Computed values

alpha-Al2O3 (space group R-3c), Br on O's site, net spin 1 μB at charge +2 and 0 μB at charge +1, in a metastable form at charge +2; r²SCAN (remark: one charge is never the lowest (negative U); one charge would lose its carrier to a band; from an extrapolated curve; such barriers missed their lab check, and real ones can be far lower); Marcus activation energy for hole capture by the defect in charge state +1 0.40 eV